Cu$_{8}$Ge (I4/mmm) (pressure: 5 GPa) was studied in r²SCAN, where its DOS near E$_{F}$ (about ±0.2 eV) equals 0.266 states/eV per atom. ordered CdSe$_{0.8}$Te$_{0.2}$ (R3m) was studied in Stillinger-Weber (force field) (remark: without LO-TO splitting), where its highest-frequency Γ mode without LO–TO splitting equals 254 cm⁻¹. Within PBEsol, tetragonal Ce2In8Pd (P4/mmm, no. 123) (ε_[100] = +3%, uniaxial) is found to have a maximum local spin moment of 0.533 μ_B, a ΔE vs. the undeformed cell of 6.451 meV per atom and a σ (uniaxial, tension positive) of 2.965 GPa. Within HSE06, ErLi2Au3 (P4/mmm) (remark: not the ground state) is found to have a theoretical E$_{g}$ of 0.00 eV. ReSSe (R3m) was studied in r²SCAN+rVV10 (remark: doubtful: it relaxed to a cell whose proportions differ from the given one's by over 8%), where its DOS near E$_{F}$ (about ±0.2 eV) equals 0.869 states/eV per atom and its Fermi velocity averaged over the Fermi surface equals 1.944 10⁵ m/s. HgLi$_{2}$SiS$_{2}$Se$_{2}$ (Aem2) was studied in PET-OMat-S (machine-learned potential), where its bulk modulus equals 34 GPa. Within SOGGA, Al$_{9}$CoRuMo (R3) is found to have a net spin moment of 0.10 μB per atom. VAs2 (I4/mmm) was studied in r²SCAN+SOC, where its DOS near E$_{F}$ (about ±0.2 eV) equals 0.620 states/eV per atom. Within PBEsol, MnNi6 (R-3m) is found to have an average volume per atom of 10.3 Å3/atom. Within r²SCAN, ZnPtY$_{2}$O$_{6}$ (R-3) is found to have an average volume per atom of 11.9 Å3/atom. YCaPTe (R3m) (in the CaLaPTe lattice) was studied in PBEsol, where its average nearest-neighbour interatomic distance equals 2.977 Å and its average distance from the Y site to its 6 nearest neighbors equals 3.020 Å. Within MACE-MPA-0 (machine-learned potential), Ag4In2SnSb (Pm) (remark: doubtful: it relaxed to a cell whose proportions differ from the given one's by over 8%) is found to have a G$_{VRH}$ of 8.28 GPa, a Hill-averaged Young's modulus of 23.55 GPa, a polycrystalline Poisson's ratio ν (Hill average) of 0.423, a longitudinal wave speed c$_{L}$ in a polycrystal of 2.730 km s⁻¹, a polycrystalline transverse sound velocity of 0.998 km s⁻¹ and a Debye temperature from elastic constants of 119.5 K. SnF2 (P4/nmm) was studied in WC, where its theoretical E$_{g}$ equals 2.84 eV. Within N12, Co$_{2}$B (I4/mcm) (ferromagnetic order) is found to have a net spin moment of 0.56 μB per atom. When Co2B (Al2Cu type, I4/mcm) is measured, the saturation moment per atom is 0.507 μB (bulk magnetic measurements). Within r²SCAN, ordered ScZn$_{2.5}$Hg$_{0.5}$ (Amm2) is found to have a volumetric mass density of 7.485 g/cc, an average nearest-neighbour interatomic distance of 2.737 Å, a lattice constant a of 4.379 Å, a unit cell dimension b of 5.843 Å, a c of 10.71 Å and an average distance from the Hg site to its 12 nearest neighbors of 2.933 Å. Within PET-OMAD-S (machine-learned potential), TiRh4Al5 (P4/mmm) is found to have a softest optical mode frequency at q = 0 (negative if unstable) of 73.30 cm⁻¹. Within HSE06+D3, Xe (Fm-3m) (pressure: 2 GPa) is found to have a theoretical E$_{g}$ of 7.53 eV. Experimentally, Xe (solid, Fm-3m) at ambient pressure has a band gap of 9.28 eV (exciton absorption spectrum). ordered Ba$_{1.5}$Ca$_{0.5}$HfSe$_{4}$ (P-3m1) was studied in SevenNet-l3i5 (machine-learned potential) (remark: without LO-TO splitting), where its highest-frequency Γ mode without LO–TO splitting equals 287 cm⁻¹. ordered Zn$_{0.2}$Mg$_{0.8}$Se$_{0.2}$Te$_{0.8}$ (Imm2) was studied in PBEsol, where its hole effective mass (harmonic mean over directions) equals 0.409 m0. PdKCsSi$_{2}$ (P3m1) (in the CsRbPdSi$_{2}$ lattice) was studied in PBEsol, where its average nearest-neighbour interatomic distance equals 2.718 Å and its average distance from the K site to its 6 nearest neighbors equals 3.619 Å. Within HISS, Hf$_{2}$CuBiN$_{4}$ (Cmcm) is found to have a theoretical E$_{g}$^dir of 1.651 eV. Cr$_{4}$W$_{4}$Ta (I4/mmm) (biaxially strained by -2% in the (001) plane) was studied in HSE06, where its DOS near E$_{F}$ (about ±0.2 eV) equals 0.361 states/eV per atom. Mo$_{7}$Ti$_{6}$ (R-3m) was studied in PBEsol, where its average volume per atom equals 16.4 Å3/atom. ordered Sn$_{0.75}$Si$_{0.75}$Ge$_{0.5}$C (Pmm2) was studied in r²SCAN, where its average volume per atom equals 16.4 Å3/atom. Within SevenNet-l3i5+D3(BJ) (machine-learned potential), Ti$_{3}$Si$_{4}$C$_{7}$ (R3m) (biaxially strained by +0.8% in the (0001) plane) is found to have an average volume per atom of 11.4 Å3/atom. Pr$_{2}$O$_{2}$S (P-3m1) (biaxially strained by +1% in the (11-20) plane) was studied in SevenNet-l3i5 (machine-learned potential), where its average volume per atom equals 19.6 Å3/atom. Within rVV10, C$_{6}$F$_{8}$O$_{4}$ (P-1) (uniaxial [100] strain of +3%, laterally clamped) is found to have a ΔE vs. the undeformed cell of 0.654 meV per atom and a σ (uniaxial, tension positive) of 0.546 GPa. ordered Ge$_{0.8}$Sn$_{0.2}$S$_{0.8}$Te$_{0.2}$ (R3m) was studied in rVV10 (remark: doubtful: it includes the strain energy of another functional's geometry), where its heat of formation equals -0.29 eV per atom. TeO$_{2}$ (C2/c) (sheared by +1.5% between the [100] and [010] axes) was studied in r²SCAN+D3(BJ), where its electron effective mass equals 0.50 m0. C$_{18}$H$_{16}$O$_{4}$S$_{2}$ (P2$_{1}$/c) (pressure: 4 GPa) was studied in M11, where its theoretical E$_{g}$ equals 8.04 eV. Within HSE06, BaY2Hg4 (Immm) is found to have an average volume per atom of 28.3 Å3/atom. ordered Mg$_{0.75}$Hg$_{0.25}$Se$_{0.5}$Te$_{0.5}$ (Amm2) was studied in PBEsol, where its heat of formation equals -0.79 eV per atom.